{"compound": "HgP₂Sr₂", "space_group": "Cmc2₁", "method": "PET-OMAD-S (machine-learned potential)", "VRH shear modulus G [GPa]": 27.71, "E_VRH [GPa]": 69.04, "Poisson's ratio (Voigt–Reuss–Hill average)": 0.246}
{"compound": "MoN₃Y", "space_group": "P2₁/m", "method": "PBEsol", "VRH shear modulus G [GPa]": 45.47, "E_VRH [GPa]": 122.5, "Poisson's ratio (Voigt–Reuss–Hill average)": 0.347, "polycrystalline longitudinal elastic wave velocity vl [km/s]": 6.232, "aggregate shear-wave velocity VS [km/s]": 3.018}
{"compound": "Ca₆OSn₂", "space_group": "Fm-3m", "method": "PBEsol", "VRH shear modulus G [GPa]": 37.56, "E_VRH [GPa]": 87.48, "elastic stiffness constant C11 [GPa]": 84.70, "elastic stiffness constant C12 [GPa]": 22.83, "elastic stiffness constant C44 [GPa]": 42.77, "Poisson's ratio (Voigt–Reuss–Hill average)": 0.165}
{"compound": "Ca₂SnTe₃", "space_group": "Immm", "method": "PBEsol", "VRH shear modulus G [GPa]": 24.23, "E_VRH [GPa]": 61.07, "Poisson's ratio (Voigt–Reuss–Hill average)": 0.260, "polycrystalline longitudinal elastic wave velocity vl [km/s]": 3.821, "aggregate shear-wave velocity VS [km/s]": 2.175, "θD from the mean sound velocity [K]": 228.1}
{"compound": "CdHg₄S₂Se₃", "space_group": "Imm2", "method": "PET-OMat-S+D3(BJ) (machine-learned potential)", "VRH shear modulus G [GPa]": 14.32, "E_VRH [GPa]": 39.27, "Poisson's ratio (Voigt–Reuss–Hill average)": 0.371, "polycrystalline longitudinal elastic wave velocity vl [km/s]": 3.110, "aggregate shear-wave velocity VS [km/s]": 1.406, "θD from the mean sound velocity [K]": 155.7}
{"compound": "AuLaPdSn₂", "space_group": "P2₁/m", "method": "PET-OMat-S (machine-learned potential)", "VRH shear modulus G [GPa]": 19.54, "E_VRH [GPa]": 54.32, "Poisson's ratio (Voigt–Reuss–Hill average)": 0.390, "polycrystalline longitudinal elastic wave velocity vl [km/s]": 3.394, "aggregate shear-wave velocity VS [km/s]": 1.441, "θD from the mean sound velocity [K]": 168.2}
{"compound": "Be3ZnTe4", "space_group": "P-43m", "method": "PBEsol", "VRH shear modulus G [GPa]": 35.00, "E_VRH [GPa]": 87.41, "elastic stiffness constant C11 [GPa]": 91.20, "elastic stiffness constant C12 [GPa]": 41.32, "elastic stiffness constant C44 [GPa]": 43.92, "Poisson's ratio (Voigt–Reuss–Hill average)": 0.249}
{"compound": "CGe₉", "space_group": "Cm", "method": "PET-OMAD-S (machine-learned potential)", "VRH shear modulus G [GPa]": 44.81, "E_VRH [GPa]": 112.4, "Poisson's ratio (Voigt–Reuss–Hill average)": 0.254, "empirical-model Hv [GPa]": 6.766, "polycrystalline longitudinal elastic wave velocity vl [km/s]": 4.977, "aggregate shear-wave velocity VS [km/s]": 2.858}
{"compound": "GeNb₂O₆", "space_group": "Cc", "method": "PBEsol", "VRH shear modulus G [GPa]": 54.94, "E_VRH [GPa]": 140.0, "Poisson's ratio (Voigt–Reuss–Hill average)": 0.274}
{"compound": "Cu₂P₈SiSn₃Zn₂", "space_group": "C2", "method": "PET-MAD-S 1.6 (machine-learned potential)", "VRH shear modulus G [GPa]": 33.86, "E_VRH [GPa]": 88.02, "highest zone-center phonon frequency of the computed cell [cm⁻¹]": 411.8, "excess enthalpy over a mechanical mixture of C2 Zn₄Sn₃SiP₈ and C2 Cu₄Sn₃SiP₈ [meV per atom]": 7.987, "Poisson's ratio (Voigt–Reuss–Hill average)": 0.300, "polycrystalline longitudinal elastic wave velocity vl [km/s]": 5.183}
{"compound": "C₄Ge₃Si₇", "space_group": "R3", "method": "PBEsol", "VRH shear modulus G [GPa]": 101.6, "E_VRH [GPa]": 243.7, "elastic stiffness constant C11 [GPa]": 282.9, "elastic stiffness constant C12 [GPa]": 65.18}
{"compound": "Y2IrNiAl", "space_group": "Imm2", "method": "SevenNet-l3i5 (machine-learned potential)", "VRH shear modulus G [GPa]": 27.13, "E_VRH [GPa]": 74.66, "Poisson's ratio (Voigt–Reuss–Hill average)": 0.376}
{"compound": "Ga₃Mg₂Ni", "space_group": "Cmcm", "method": "PET-OMat-S (machine-learned potential)", "VRH shear modulus G [GPa]": 23.79, "E_VRH [GPa]": 64.41, "Poisson's ratio (Voigt–Reuss–Hill average)": 0.354, "polycrystalline longitudinal elastic wave velocity vl [km/s]": 4.445, "aggregate shear-wave velocity VS [km/s]": 2.114, "θD from the mean sound velocity [K]": 278.4}
{"compound": "As₇In₈N", "space_group": "R3", "method": "PET-OMat-S (machine-learned potential)", "VRH shear modulus G [GPa]": 24.08, "E_VRH [GPa]": 62.23, "elastic stiffness constant C11 [GPa]": 86.01, "elastic stiffness constant C12 [GPa]": 37.65, "elastic stiffness constant C13 [GPa]": 32.17, "elastic stiffness constant C33 [GPa]": 75.17}
{"compound": "Br₃ClCsH₂Rb", "space_group": "C2", "method": "PBEsol", "VRH shear modulus G [GPa]": 5.21, "E_VRH [GPa]": 13.61, "highest zone-center phonon frequency of the computed cell [cm⁻¹]": 1262, "excess enthalpy over a mechanical mixture of I422 CsRbH₂Cl₄ and I422 CsRbH₂Br₄ [meV per atom]": -0.080, "Poisson's ratio (Voigt–Reuss–Hill average)": 0.305, "polycrystalline longitudinal elastic wave velocity vl [km/s]": 2.366}
{"compound": "Co₆IrRh₃Ru₄", "space_group": "Pm", "method": "PET-OMat-S (machine-learned potential)", "VRH shear modulus G [GPa]": 125.7, "E_VRH [GPa]": 313.7, "highest zone-center phonon frequency of the computed cell [cm⁻¹]": 256.3, "excess enthalpy over a mechanical mixture of R3m Ru₂Rh₂Co₃ and R3m Ru₂Ir₂Co₃ [meV per atom]": -1.730, "Poisson's ratio (Voigt–Reuss–Hill average)": 0.248, "polycrystalline longitudinal elastic wave velocity vl [km/s]": 5.691}